IrO2 in P4_2/mnm, neutral Ir-site vacancy (V_Ir), biaxially strained by +0.75% in the (001) plane, cell of 24 atoms | DFT (PBE) | N(E) within ~0.4 eV of E_F 0.549 states/eV per atom